First-principles data

## BiGaO$_{3}$/sodium antimonate heterojunction, coherently strained to (001)-oriented Ba$_{0.5}$Sr$_{0.5}$TiO$_{3}$
a dielectric-dependent hybrid with spin–orbit coupling results
hole barrier from the first layer into the second: 1.56 eV
calculated first layer's gap: 3.06 eV
calculated second layer's gap: 2.95 eV

## β-In$_{0.25}$Ga$_{1.75}$O$_{3}$/β-Al$_{1.25}$In$_{0.5}$Ga$_{0.25}$O$_{3}$ heterojunction, coherently strained to (−201)-oriented β-Al$_{0.25}$Ga$_{1.75}$O$_{3}$
a dielectric-dependent hybrid with spin–orbit coupling results
remark: this method failed a lab check: barrier for holes
hole barrier from the first layer into the second: 0.0338 eV

## CdSe$_{0.3125}$Te$_{0.6875}$/In$_{0.75}$Al$_{0.25}$As$_{0.75}$Sb$_{0.25}$ heterojunction, coherently strained to (110)-oriented CdSe$_{0.6875}$Te$_{0.3125}$
HSE06 with spin–orbit coupling results
hole barrier from the first layer into the second: -0.368 eV
calculated first layer's gap: 1.10 eV
calculated second layer's gap: 0.187 eV

## In$_{0.25}$Al$_{0.75}$As/magnesium sulfide heterojunction, coherently strained to (110)-oriented GaAs
HSE06 with spin–orbit coupling results
hole barrier from the first layer into the second: 2.65 eV
calculated first layer's gap: 1.66 eV
calculated second layer's gap: 4.53 eV

## In$_{0.625}$Al$_{0.375}$P/ZnSe$_{0.875}$Te$_{0.125}$ heterojunction, coherently strained to (110)-oriented GaAs
HSE06 with spin–orbit coupling results
hole barrier from the first layer into the second: 0.105 eV
calculated first layer's gap: 2.08 eV
calculated second layer's gap: 2.08 eV

## β-In$_{0.25}$Ga$_{1.75}$O$_{3}$/β-Al$_{1.25}$Ga$_{0.75}$O$_{3}$ heterojunction, coherently strained to (010)-oriented β-Ga$_{2}$O$_{3}$
a dielectric-dependent hybrid with spin–orbit coupling results
remark: this method failed a lab check: barrier for holes
hole barrier from the first layer into the second: 0.0318 eV

## β-Al$_{0.25}$In$_{0.25}$Ga$_{1.5}$O$_{3}$/β-Al$_{0.5}$Ga$_{1.5}$O$_{3}$ heterojunction, coherently strained to (010)-oriented β-Ga$_{2}$O$_{3}$
a dielectric-dependent hybrid with spin–orbit coupling results
remark: this method failed a lab check: barrier for holes
hole barrier from the first layer into the second: -0.0453 eV

## β-Ga$_{2}$O$_{3}$/β-Al$_{1.5}$Ga$_{0.5}$O$_{3}$ heterojunction, coherently strained to (−201)-oriented β-AlGaO$_{3}$
a dielectric-dependent hybrid with spin–orbit coupling results
remark: this method failed a lab check: barrier for holes
hole barrier from the first layer into the second: 0.415 eV

## InAs$_{0.3125}$P$_{0.6875}$/Si$_{0.125}$Ge$_{0.75}$Sn$_{0.125}$ heterojunction, coherently strained to (110)-oriented In$_{0.8125}$Ga$_{0.1875}$P
HSE06 with spin–orbit coupling results
hole barrier from the first layer into the second: -0.723 eV
calculated first layer's gap: 1.06 eV
calculated second layer's gap: 0.389 eV

## In$_{0.4375}$Ga$_{0.5625}$P/ZnS$_{0.4375}$Se$_{0.5625}$ heterojunction, coherently strained to (110)-oriented GaAs
HSE06 with spin–orbit coupling results
hole barrier from the first layer into the second: 0.617 eV
calculated first layer's gap: 1.94 eV
calculated second layer's gap: 2.43 eV

## ZnS0.5Te0.5/In0.625Al0.375P on In0.95Ga0.05P(110)
HSE06 with spin–orbit coupling results
hole barrier from the first layer into the second: 0.161 eV
calculated first layer's gap: 1.83 eV
calculated second layer's gap: 1.85 eV

## germanium/MgS$_{0.9375}$Te$_{0.0625}$ heterojunction, coherently strained to (110)-oriented GaAs
HSE06 with spin–orbit coupling results
hole barrier from the first layer into the second: 2.46 eV
calculated first layer's gap: 0.711 eV
calculated second layer's gap: 3.64 eV

## sodium niobate/sodium antimonate heterojunction, coherently strained to (001)-oriented LaAlO$_{3}$
a dielectric-dependent hybrid with spin–orbit coupling results
hole barrier from the first layer into the second: 0.834 eV
calculated first layer's gap: 3.53 eV
calculated second layer's gap: 4.08 eV

## Ge/GaAs0.75Sb0.25 on Ge(110)
HSE06 with spin–orbit coupling results
hole barrier from the first layer into the second: 0.194 eV
calculated first layer's gap: 0.716 eV
calculated second layer's gap: 0.961 eV

## KTaO3/LaScO3 on LaScO3(001)
a dielectric-dependent hybrid with spin–orbit coupling results
hole barrier from the first layer into the second: 0.0623 eV
calculated first layer's gap: 3.65 eV
calculated second layer's gap: 6.17 eV

## Al$_{0.125}$Ga$_{0.875}$As$_{0.5}$Sb$_{0.5}$/indium phosphide heterojunction, coherently strained to (001)-oriented InP
HSE06 with spin–orbit coupling results
hole barrier from the first layer into the second: 0.752 eV
calculated second layer's gap: 1.38 eV